Simulation summary

formula, case, functional, remark, result
(0001) β-Si₃N₄ bearing 6.0 Si-H bonds and 6.0 NH groups per nm², "etch step (*N)2(*NH)SiH + H2O(g) → (*N)2SiH(OH)···*NH2 (H2O adding across the Si-N back bond (to *NH)), 1.50 nm² cell", r2SCAN+rVV10, charges from the smooth valence density, transition-state Bader charge summed over all atoms of the incoming gas -0.16 e; total QTAIM charge of the gas-derived atoms with the reaction products adsorbed -0.33 e
"bare diamond(100), with symmetric dimers (2×1)", "etch step NF3(g) → F (on 1 C) + NF2 (near the surface, with no covalent bond to it) (NF3 breaking its N-F bond), 1.01 nm² cell", r2SCAN+rVV10, a structure isn't fully relaxed; r2SCAN+rVV10's magnetism here may be an artefact; charges from the smooth valence density, total QTAIM charge of the gas-derived atoms with the reaction products adsorbed -0.69 e